Compound, Space group, Functional, Result
InGeAsS, "P3m1, #156", rev-vdW-DF2, elastic stiffness coefficient c13 17.80 GPa; elastic stiffness coefficient c33 27.46 GPa; elastic stiffness coefficient c44 15.56 GPa; Poisson's ratio from the Hill-averaged bulk and shear moduli 0.234
YScZn2, "Fm-3m, #225", vdW-DF3-opt2, enthalpy of formation -0.4 eV per atom